First-principles data

Within rSCAN, CdHg3S4 (P-43m) (remark: doubtful: the gap is so narrow that the bands may be inverted) is found to have an effective mass of electrons of 0.04 m0.